First-principles data

## Ti₃Zn₂Al (P4/mmm)
r²SCAN results
average QTAIM charge of Ti: 0.94 e
average QTAIM charge of Zn: -1.00 e
average QTAIM charge of Al: -0.81 e

## C₂₀H₁₂N₂O₈ (P1̄)
r2SCAN+rVV10 results
average QTAIM charge of C: 0.45 e
average QTAIM charge of H: 0.32 e
average QTAIM charge of O: -1.25 e
average QTAIM charge of N: -1.38 e

## Ba₂CoSbO₆ (I4/mmm)
r2SCAN+U results
average QTAIM charge of Ba: 1.59 e
average QTAIM charge of Co: 1.76 e
average QTAIM charge of Sb: 3.00 e

## Pb₃V₄O₃F₁₉ (Cc)
r2SCAN+U results
average QTAIM charge of Pb: 1.70 e
average QTAIM charge of V: 2.45 e
average QTAIM charge of O: -0.60 e
average QTAIM charge of F: -0.69 e

## Mg₁₇Al₁₁Sn (Cm)
r²SCAN results
average QTAIM charge of Mg: 1.35 e
average QTAIM charge of Al: -1.87 e
average QTAIM charge of Sn: -2.44 e

## C₁₄H₁₅AlBCl₄NO₂ (P1̄)
r2SCAN+rVV10 results
average QTAIM charge of Cl: -0.83 e

## Nb₃Ru₅B₂ (P4/mbm)
r²SCAN results
average QTAIM charge of Nb: 1.31 e
average QTAIM charge of Ru: -0.68 e
average QTAIM charge of B: -0.27 e

## ScRuIn (Cmcm)
r²SCAN results
average QTAIM charge of Sc: 1.45 e
average QTAIM charge of Ru: -1.24 e
average QTAIM charge of In: -0.20 e